Computed values

Within hybrid DFT (HSE06), the Co_Mg defect in ordered Mg₀.₇₅Cd₀.₂₅Te (space group P-43m, No. 215) (ordered alloy) is found to have a nearest-neighbour Co–Te distance, charge state 0 of 2.66 Å, a cobalt displacement from the lattice site in the 0 charge state of 0.01 Å, a nearest-neighbour Co–Te distance, charge state -1 of 2.63 Å and a cobalt displacement from the lattice site in the -1 charge state of 0.14 Å.